When polar orthorhombic (Pca21) HfO2 with Sc on 6.25% of the cation sites and W on 3.12% of the cation sites (stress-free, one quasi-random Hf29Sc2WO64 cell, single domain, axis 1 the long one and 3 along the polarization as counted from fluorite) is calculated with DFT-LDA (remark: not checked against measurements), the 33 component of the piezoelectric strain tensor d is -2.5 pm/V, the 31 component of the piezoelectric strain tensor d is -2.0 pm/V, the 32 component of the piezoelectric strain tensor d is -1.8 pm/V, the 15 component of the piezoelectric strain tensor d is -2.0 pm/V, the 24 component of the piezoelectric strain tensor d is 7.6 pm/V and the clamped-film piezoelectric coefficient d33,f along c is -3.77 pm/V.

We ran HSE06 hybrid DFT on wurtzite-structure AlN containing 16.7 at.% lithium and 16.7 at.% tantalum relative to total cations (zero pressure, one Al32Li8Ta8N48 SQS, single-domain state) (remark: the same calculation in r2SCAN+rVV10 missed its lab check; uncertain, as one strain is very soft; functionals disagree widely) and found that its 33 component of the piezoelectric strain tensor d is 36.7 pm/V.

When wurtzite-structure GaN containing 6.25 at.% zinc and 2.08 at.% tungsten relative to total cations (zero pressure, one Ga44Zn3WN48 SQS, single-domain state) is calculated with DFT-LDA (remark: the same calculation in r2SCAN+rVV10 missed its lab check), the 33 component of the piezoelectric strain tensor d is 3.0 pm/V, the 31 component of the piezoelectric strain tensor d is -1.6 pm/V, the 15 component of the piezoelectric strain tensor d is -3.3 pm/V and the clamped-film piezoelectric coefficient d33,f along c is 2.18 pm/V.

We ran r2SCAN meta-GGA on the wurtzite polymorph of Al0.75Sc0.25N with 4.17 vacancies per 100 cation sites charge-balanced by 4.17 vacancies per 100 N sites (zero pressure, one Al34Sc12N46 SQS, single-domain state) and found that its 33 component of the piezoelectric strain tensor d is 25.4 pm/V, its 31 component of the piezoelectric strain tensor d is -7.7 pm/V, its 15 component of the piezoelectric strain tensor d is -1.7 pm/V and its clamped-film piezoelectric coefficient d33,f along c is 15.82 pm/V.

When polar orthorhombic (Pca21) Hf0.5Zr0.5O2 with Cr on 6.25% of the cation sites and compensating vacancies on 1.56% of the O sites (σ = 0, Hf15Zr15Cr2O63 SQS (one configuration), monodomain, direction 1 = longest axis, direction 3 = +P defined from the fluorite structure) is calculated with DFT-LDA (remark: not checked against measurements), the 33 component of the piezoelectric strain tensor d is -3.6 pm/V, the 31 component of the piezoelectric strain tensor d is -0.4 pm/V, the 32 component of the piezoelectric strain tensor d is -1.9 pm/V, the 15 component of the piezoelectric strain tensor d is -1.1 pm/V, the 24 component of the piezoelectric strain tensor d is 7.9 pm/V and the clamped-film piezoelectric coefficient d33,f along c is -4.46 pm/V.

When wurtzite-structure AlN containing 4.17 at.% boron and 4.17 at.% yttrium relative to total cations (zero pressure, one Al44B2Y2N48 SQS, single-domain state) is calculated with r2SCAN meta-GGA (remark: the same calculation in r2SCAN+rVV10 missed its lab check), the 33 component of the piezoelectric strain tensor d is 5.5 pm/V, the 31 component of the piezoelectric strain tensor d is -2.3 pm/V, the 15 component of the piezoelectric strain tensor d is -2.6 pm/V and the clamped-film piezoelectric coefficient d33,f along c is 4.10 pm/V.

We ran r²SCAN+rVV10 on wurtzite-type AlN with scandium substituted on 33.3% of the cation sites (zero pressure, one Al32Sc16N48 SQS, single-domain state) and found that its 33 component of the piezoelectric strain tensor d is 22.5 pm/V, its 31 component of the piezoelectric strain tensor d is -8.1 pm/V, its 15 component of the piezoelectric strain tensor d is -2.3 pm/V and its clamped-film piezoelectric coefficient d33,f along c is 12.06 pm/V.

We ran DFT-LDA on polar orthorhombic (Pca21) Hf0.5Zr0.5O2 with La on 3.12% of the cation sites and F on 1.56% of the anion sites (stress-free, one quasi-random Zr16Hf15LaO63F cell, single domain, axis 1 the long one and 3 along the polarization as counted from fluorite) (remark: not checked against measurements) and found that its 33 component of the piezoelectric strain tensor d is -3.3 pm/V, its 31 component of the piezoelectric strain tensor d is -1.2 pm/V, its 32 component of the piezoelectric strain tensor d is -2.1 pm/V, its 15 component of the piezoelectric strain tensor d is -1.9 pm/V, its 24 component of the piezoelectric strain tensor d is 8.6 pm/V and its clamped-film piezoelectric coefficient d33,f along c is -4.49 pm/V.

We ran DFT-LDA on Pca2₁ ZrO2 with 3.12% Te on the cation sites (σ = 0, Zr31TeO64 SQS (one configuration), monodomain, direction 1 = longest axis, direction 3 = +P defined from the fluorite structure) (remark: not checked against measurements) and found that its 33 component of the piezoelectric strain tensor d is -3.0 pm/V, its 31 component of the piezoelectric strain tensor d is -1.0 pm/V, its 32 component of the piezoelectric strain tensor d is -2.7 pm/V, its 15 component of the piezoelectric strain tensor d is -2.2 pm/V, its 24 component of the piezoelectric strain tensor d is 8.5 pm/V and its clamped-film piezoelectric coefficient d33,f along c is -4.33 pm/V.

When wurtzite Al0.75Sc0.25N with C on 4.17% of the anion sites and O on 4.17% of the anion sites (stress-free, one quasi-random Al36Sc12C2N44O2 cell, single domain) is calculated with r2SCAN meta-GGA (remark: the same calculation in r2SCAN+rVV10 missed its lab check), the 33 component of the piezoelectric strain tensor d is 16.1 pm/V, the 31 component of the piezoelectric strain tensor d is -5.7 pm/V, the 15 component of the piezoelectric strain tensor d is -2.2 pm/V and the clamped-film piezoelectric coefficient d33,f along c is 10.13 pm/V.

When wurtzite-type GaN with antimony substituted on 16.7% of the cation sites (zero pressure, one Ga40Sb8N48 SQS, single-domain state) is calculated with DFT (PBEsol) (remark: the same calculation in r2SCAN+rVV10 missed its lab check; the gap is narrow, which makes responses unsure), the 33 component of the piezoelectric strain tensor d is 0.5 pm/V, the 31 component of the piezoelectric strain tensor d is -0.2 pm/V, the 15 component of the piezoelectric strain tensor d is -3.5 pm/V and the clamped-film piezoelectric coefficient d33,f along c is 0.33 pm/V.

When Pca2₁ ZrO2 with 3.12% Gd on cation sites and 1.56% F on anion sites (σ = 0, Zr31GdO63F SQS (one configuration), monodomain, direction 1 = longest axis, direction 3 = +P defined from the fluorite structure) is calculated with DFT (PBEsol) (remark: not checked against measurements), the 33 component of the piezoelectric strain tensor d is -2.5 pm/V, the 31 component of the piezoelectric strain tensor d is -2.3 pm/V, the 32 component of the piezoelectric strain tensor d is -3.0 pm/V, the 15 component of the piezoelectric strain tensor d is -3.1 pm/V, the 24 component of the piezoelectric strain tensor d is 9.6 pm/V and the clamped-film piezoelectric coefficient d33,f along c is -4.29 pm/V.